First-principles data

## the reaction (Cp)* → cyclo[CCHCHCHCH]* + H* on Ir(211)
optB88-vdW//rev-vdW-DF2 results
remark: not checked against measurements
reaction energy for separately adsorbed reactants and products: 0.25 eV